Simulation summary

Compound & Space group & System & Method & Remark & Result \\
\hline
VZr15O32 & P1 & - & r²SCAN, with HSE06's ε∞ & - & max. k_t² 0.3 %; maximum piezoelectric voltage constant g33 10.6 mV m/N; (e31,f²/ε)_max 0.6 GPa; max. thickness-shear k² 0.5 % \\
SnPb7Te8 & Fm-3m & - & r²SCAN & - & high-frequency relative permittivity 25.48 \\
anti-ThCr2Si2-type BiLa2O2 & - & - & GGA-PBEsol & - & ρ_calc 7.53 g/cm3; decomposition energy (negative if stable) -97 meV per atom; DOS(EF) 0.16 per eV per atom \\
1T-palladium diselenide & P-3m1 & - & Boltzmann equation in r²SCAN+rVV10 & - & fractional contribution of intermode tunnelling to κph at T = 300 K from the phonon Boltzmann equation in r2SCAN 0.34 %; mean relative spectral width of the phonon modes at 300 K from Boltzmann transport theory at the r²SCAN level 0.53 % \\
titanium orthosilicate & Cmmm & - & Boltzmann equation in r²SCAN & - & fractional contribution of intermode tunnelling to κph at T = 300 K from the phonon Boltzmann equation in r2SCAN 1.99 %; ratio of the largest to the smallest principal lattice thermal conductivity at 300 K calculated with r2SCAN 1.75; κ_lat along the lowest-conductivity axis (T = 300 K, r²SCAN) 19.89 W m⁻¹ K⁻¹; mean relative phonon linewidth at 300 K (r2SCAN) 1.9 %; orientation-averaged phonon thermal conductivity at 300 K from r²SCAN Boltzmann transport calculations 25.44 W m⁻¹ K⁻¹ \\
AuCuS & Cmcm & - & HSE & - & magnetization M 0.00 μB/atom \\
GeSi2O6 & C2 & wavelength: 248, thickness: 2000, diameter: 50, bias: 3, gap: HSE06, bands: semilocal & a photodiode's simulation (drift-diffusion, with HSE06's gap and AMSET on r²SCAN's bands) & - & QE at 248 nm 0.00 %; η × f_3dB 0.00 GHz \\
Al5Ir & I4/mcm & - & r²SCAN & - & V/N 16.6 A^3/atom \\
Ga3CuBa4 & Pmm2 & - & r²SCAN+rVV10 & - & V/N 32.9 A^3/atom \\
Sc2ZrN2 & Immm & - & GGA-PBEsol & - & lowest principal resistivity ρ_min at 300 K (phonon scattering only) 15.26 micro-ohm cm; resistivity anisotropy ρ_max/ρ_min 2.06; phonon-limited electrical resistivity at 77 K from the Ziman formula 1.38 micro-ohm cm; temperature coefficient of resistivity (TCR) due to electron-phonon scattering at 300 K 0.455 % per K; Drude transport lifetime τtr at T = 300 K 14.2 fs; PBEsol plasma energy 4.19 eV \\
Be4Te3Se & P-4m2 & temperature: 300 & Boltzmann equation in PET-MAD, on a structure that the potential relaxed and DFT didn't & - & mean lattice thermal conductivity κL at 300 K (BTE, machine learning potential) 39.15 W m⁻¹ K⁻¹; MLIP-BTE lattice thermal conductivity κL in the best-conducting direction at 300 K 43.18 W m⁻¹ K⁻¹; lattice thermal conductivity along the least conductive direction at 300 K (BTE, machine-learned potential) 31.07 W m⁻¹ K⁻¹; max/min LTC anisotropy at 300 K (MLIP-BTE) 1.39; average isotopically pure lattice thermal conductivity at 300 K (BTE, machine-learning potential) 51.64 W m⁻¹ K⁻¹; MLIP-BTE average phonon linewidth normalized by frequency at 300 K 0.40 % \\
Ga2FeMn & Fm-3m & nonmagnetic calculation & r²SCAN & - & ρ_calc 8.75 g/cm3; cohesive energy per atom 3.07 eV per atom; DOS(EF) 1.974 per eV per atom \\
AgS & C2/m & - & HSE06 with spin-orbit coupling & - & E_inv (HSE06, negative for inverted bands) 0.19 eV; HSE06+SOC band gap 0.00 eV; HSE06 topologically non-trivial gap 0.00 eV \\
ordered GaSe0.5S0.5 & P3m1 & - & vdW-DF-cx & - & ρ_calc 3.89 g/cm3; decomposition energy (negative if stable) 187 meV per atom \\
TaNdCa2O6 & P2_1 & temperature: 300 & r²SCAN & - & phonon thermal conductivity along the c axis at 300 K from r2SCAN Boltzmann transport calculations 1.97 W m⁻¹ K⁻¹ \\
monoclinic sulfur(VI) fluoride & - & - & the Bethe-Salpeter equation for an X-ray absorption spectrum (on r²SCAN's bands) & at one of F's 6 sites & X-ray absorption cross section at the first maximum of the fluorine K edge from the Bethe–Salpeter equation 2.89 Mb \\
MoCr3La2Sr2O12 & C2/m & start: HSE06 & DFT (HSE06) & - & HSE06 starting-point band gap for G0W0 1.39 eV \\
dirubidium rhodizonate & C2/m & - & r²SCAN+rVV10 & - & bulk modulus B 31 GPa \\
Ti6ZnN4 & Cmcm & - & r²SCAN & - & magnetization M 0.00 μB/atom \\
SnPdSe2 & R-3m & spin-orbit: if heavy & the Boltzmann equation for a metal (on r²SCAN's electron-phonon coupling, with PBEsol's spin-orbit correction) & - & ρph(300 K) from r2SCAN with any SOC correction 39.67 micro-ohm cm; lowest principal resistivity ρ_min at 300 K (phonon scattering only) 38.04 micro-ohm cm; resistivity anisotropy ρ_max/ρ_min 1.07; electron MFP at 300 K (r²SCAN, incl. SOC correction if any) 2.8 nm; r2SCAN Drude scattering time τ of electrons at 300 K, including any SOC correction 3.3 fs; r2SCAN square-wire resistivity ρ (w = 8 nm, T = 300 K, any SOC correction included) 50.9 micro-ohm cm \\
Ni3Tl2F8 & R-3m & - & r²SCAN+U & - & calculated band gap 3.78 eV \\
PdAgNaSe2 & C2/m & - & r²SCAN+rVV10 & - & heat of formation -0.54 eV per atom \\
In3Sb2Te & Immm & - & Meep, on r²SCAN+rVV10 & - & WGP extinction ratio at λ = 248 nm 18.0 dB; transmittance of the wire-grid polarizer at 248 nm 45 % \\
Ga2Pd2Ca3 & Pbcm & - & r²SCAN & - & heat of formation -0.75 eV per atom \\